Compound & Space group & System & Theory & Remark & Result \\
\hline
cubic indium phosphide & No. 216 & Al diffusing interstitially, path: the lowest for long-range travel, charge +1 & DFT (r2SCAN) & a rival form or path lies close; this method missed its lab check & migration energy Em at ΔV/V0 = -1.5% (hydrostatic) 0.855 eV; migration energy Em at ΔV/V0 = +1.5% (hydrostatic) 0.919 eV; minimum hopping barrier among orientations at ε_biaxial = -2% in the (001) plane 0.838 eV; minimum hopping barrier among orientations at ε_biaxial = +2% in the (001) plane 0.918 eV; minimum hopping barrier among orientations at ε = -1% under uniaxial stress σ ∥ [110] 0.847 eV; minimum hopping barrier among orientations at ε = +1% under uniaxial stress σ ∥ [110] 0.864 eV \\
rhombohedral lanthanum aluminate & No. 167 & K diffusing interstitially, path: the lowest for long-range travel, charge +1 & DFT (r2SCAN) & rough, as the host's stress is far from linear; a rival form or path lies close; not checked against measurements & migration energy Em at ΔV/V0 = -1.5% (hydrostatic) 1.550 eV; migration energy Em at ΔV/V0 = +1.5% (hydrostatic) 1.361 eV; migration energy at +2% biaxial strain in the (001) plane 1.210 eV \\
theta-alumina & - & Zn–vacancy pair moving on the Al sublattice, path: the lowest for long-range travel along one line, charge -4 & DFT (r2SCAN) & the pair may not be bound; a rival form or path lies close; not checked against measurements & migration energy Em at ΔV/V0 = -1.5% (hydrostatic) 2.461 eV; migration energy Em at ΔV/V0 = +1.5% (hydrostatic) 2.002 eV; migration energy at -2% biaxial strain in the (001) plane 2.799 eV; migration energy at +2% biaxial strain in the (001) plane 1.655 eV; hopping barrier at ε = -1% under uniaxial stress σ ∥ [100] 2.185 eV; hopping barrier at ε = +1% under uniaxial stress σ ∥ [100] 2.265 eV \\
BN & F-43m & La migration by the vacancy mechanism, path: the lowest for long-range travel, on B's site, paired with a vacancy of B, charge -3 & DFT (r2SCAN) & not checked against measurements & migration energy Em at ΔV/V0 = -1.5% (hydrostatic) 4.967 eV; migration energy Em at ΔV/V0 = +1.5% (hydrostatic) 4.947 eV; minimum hopping barrier among orientations at ε_biaxial = -2% in the (001) plane 5.189 eV; minimum hopping barrier among orientations at ε_biaxial = +2% in the (001) plane 4.919 eV; minimum hopping barrier among orientations at ε = -1% under uniaxial stress σ ∥ [110] 5.118 eV; minimum hopping barrier among orientations at ε = +1% under uniaxial stress σ ∥ [110] 4.883 eV \\